DFT results

Within B3LYP-D4/C-PCM, the second transition state in the aqueous cleavage of the Si-H bond of Si(OH)3-H by water (helped by NH3) (3 further explicit waters, etchant at 1 mol/L, associative path; at this point: Si-H breaks) is found to have a distance between the central Si and the leaving H of 2.238 angstrom and an imaginary frequency magnitude of 320 cm-1.
Within B3LYP-D4/C-PCM, the first intermediate in the aqueous oxidation of the Si-H bond of SiF3-H by H2O2 with NH3 (3 further explicit waters, etchant at 1 mol/L, its parts already together, multistep oxidation; at this point: adduct) is found to have a distance between the central Si and the leaving H of 1.474 angstrom, an internuclear separation R(Si–O) of the new bond of 1.719 angstrom and an angle between the newly formed bond and the leaving-group bond of 123 degrees.